DFT results

When the B(OH)₂-NHSiH₃ cluster model of SiBN at the second transition state of boron–nitrogen bond scission by OH⁻ in aqueous medium (3 further explicit waters, etchant at 1 mol/L, associative path; at this point: H transfer) is calculated with ωB97M-V/SMD//B3LYP-D4, the Wiberg bond index of the B–N bond to the leaving group is 0.65, the IAO-derived charge of the boron center is 0.84 e and the q_IAO(leaving N) is -0.95 e.
When the first intermediate in the aqueous cleavage of the B-N bond of B(NH2)(OH)-NHB(NH2)2 (a cluster model of boron nitride) by acid hydrolysis with H3O⁺ (3 further explicit waters, etchant at 1 mol/L, associative path; at this point: adduct) is calculated with ωB97M-V/SMD//B3LYP-D4, the Wiberg bond index of the B–N bond to the leaving group is 0.89, the IAO-derived charge of the boron center is 0.84 e and the q_IAO(leaving N) is -0.86 e.
When the second transition state in the aqueous cleavage of the B-N bond of B(OH)2-NHB(NH2)2 (a cluster model of boron nitride) by acid hydrolysis with H3O⁺ (3 further explicit waters, etchant at 1 mol/L, associative path; at this point: H transfer) is calculated with ωB97M-V/SMD//B3LYP-D4, the Wiberg bond index of the B–N bond to the leaving group is 0.60, the IAO-derived charge of the boron center is 0.90 e and the q_IAO(leaving N) is -0.72 e.
When the second intermediate in the aqueous cleavage of the B-N bond of B(OH)2-NHBH2 (a cluster model of boron nitride) by HF2⁻ (3 further explicit waters, etchant at 1 mol/L, associative path; at this point: adduct) is calculated with ωB97M-V/SMD//B3LYP-D4, the Wiberg bond index of the B–N bond to the leaving group is 0.47, the IAO-derived charge of the boron center is 0.95 e, the q_IAO(leaving N) is -0.78 e and the B-F Wiberg bond order (new bond) is 0.70.
When the first transition state in the aqueous cleavage of the B-N bond of B(NH2)(OH)-NHB(NH2)2 (a cluster model of boron nitride) by acid hydrolysis with H3O⁺ (3 further explicit waters, etchant at 1 mol/L, associative path; at this point: B-O forms) is calculated with ωB97M-V/SMD//B3LYP-D4, the Wiberg bond index of the B–N bond to the leaving group is 1.03, the IAO-derived charge of the boron center is 0.86 e, the q_IAO(leaving N) is -0.85 e and the B-O WBO (bond being formed) is 0.25.
When the first intermediate in the aqueous cleavage of the B-N bond of B(OH)2-NHB(NH2)2 (a cluster model of boron nitride) by water (helped by H3PO4) (3 further explicit waters, etchant at 1 mol/L, associative path; at this point: adduct) is calculated with ωB97M-V/SMD//B3LYP-D4, the Wiberg bond index of the B–N bond to the leaving group is 0.62, the IAO-derived charge of the boron center is 0.89 e and the q_IAO(leaving N) is -0.73 e.
When the second transition state in the aqueous cleavage of the B-N bond of B(NH2)(OH)-NHB(NH2)2 (a cluster model of boron nitride) by acid hydrolysis with H3O⁺ (3 further explicit waters, etchant at 1 mol/L, associative path; at this point: 2 H transfers) is calculated with ωB97M-V/SMD//B3LYP-D4, the Wiberg bond index of the B–N bond to the leaving group is 0.88, the IAO-derived charge of the boron center is 0.82 e and the q_IAO(leaving N) is -0.86 e.
We ran ωB97M-V/SMD//B3LYP-D4 on the first intermediate in the aqueous cleavage of the B-N bond of B(OH)2-NHBH2 (a cluster model of boron nitride) by H3PO4 (3 further explicit waters, etchant at 1 mol/L, associative path; at this point: adduct) and found that its Wiberg bond index of the B–N bond to the leaving group is 0.77, its IAO-derived charge of the boron center is 0.85 e and its q_IAO(leaving N) is -0.82 e.
We ran ωB97M-V/SMD//B3LYP-D4 on the first transition state in the aqueous cleavage of the B-N bond of B(OH)2-NHSiH3 (a cluster model of SiBN) by HF with H3O⁺ (3 further explicit waters, etchant at 1 mol/L, its parts already together, associative path; at this point: B-F forms and H transfer) and found that its Wiberg bond index of the B–N bond to the leaving group is 0.72, its IAO-derived charge of the boron center is 0.93 e, its q_IAO(leaving N) is -0.84 e and its B-F WBO (bond being formed) is 0.18.